Computed values

formula, space group, theory, result
SiO₂, Cm, r2SCAN with spin–orbit coupling, valence-band spin-splitting energy 0.00 meV; spin-orbit-induced spin splitting in the conduction band 0.00 meV
RbSrBeBr5, C2/c, r2SCAN with spin–orbit coupling, valence-band spin-splitting energy 0.00 meV; k-linear spin-splitting coefficient of the valence band 0.00 eV Å; spin-orbit-induced spin splitting in the conduction band 0.00 meV; conduction-band spin-splitting coefficient α 0.00 eV Å
LaBiSnO₆, P3̄1c, r2SCAN with spin–orbit coupling, valence-band spin-splitting energy 0.00 meV; k-linear spin-splitting coefficient of the valence band 0.00 eV Å; spin-orbit-induced spin splitting in the conduction band 0.00 meV; conduction-band spin-splitting coefficient α 0.00 eV Å
C₃H₆O₂, Pnma, r2SCAN with spin–orbit coupling, valence-band spin-splitting energy 0.00 meV; k-linear spin-splitting coefficient of the valence band 0.00 eV Å; spin-orbit-induced spin splitting in the conduction band 0.00 meV; conduction-band spin-splitting coefficient α 0.00 eV Å
Tl₄AtBr₃, Cmmm, r2SCAN with spin–orbit coupling, valence-band spin-splitting energy 0.00 meV; k-linear spin-splitting coefficient of the valence band 0.00 eV Å; spin-orbit-induced spin splitting in the conduction band 0.00 meV; conduction-band spin-splitting coefficient α 0.00 eV Å
K₂InSn₂Cl₇, Imm2, r2SCAN with spin–orbit coupling, valence-band spin-splitting energy 2 meV; spin-orbit-induced spin splitting in the conduction band 30 meV
BaTiF₆, R3̄, r2SCAN with spin–orbit coupling, valence-band spin-splitting energy 0.00 meV; k-linear spin-splitting coefficient of the valence band 0.00 eV Å; spin-orbit-induced spin splitting in the conduction band 0.00 meV; conduction-band spin-splitting coefficient α 0.00 eV Å
Fr₂TeO₂F₄, C2/m, r2SCAN with spin–orbit coupling, valence-band spin-splitting energy 0.00 meV; k-linear spin-splitting coefficient of the valence band 0.00 eV Å; spin-orbit-induced spin splitting in the conduction band 0.00 meV; conduction-band spin-splitting coefficient α 0.00 eV Å